First-principles data

## hydroxylated monoclinic HfO2(-111), with 2.3 terminal OH and 2.3 bridging OH per nm², adsorbed product of the step O-Zr(C5H5)(NMe2)2* + H2O → O-Zr(C5H5)(NMe2)(OH)* + HNMe2 (earlier: ZrCp(NMe2)3 binds at O-H and loses NMe2 as HNMe2), coverage 0.76 per nm²
r2SCAN on r2SCAN+rVV10 geometries results
remark: the product may have lower forms
ΔE_vac (adsorbate-covered minus adsorbate-free surface): -0.57 eV